Computed values

According to SCAN, the (001) face of diamond-cubic Ge (slab thickness 10.0 Å, H-passivated) has an electron affinity of 3.50 eV.